When ordered Na2Se0.25S0.75 [No. 221] is calculated with AM05, the volume is 24.3 Å³ per atom.
When HgZnSe2 [P3m1] is calculated with DFT-PBEsol, the volume is 25.5 Å³ per atom.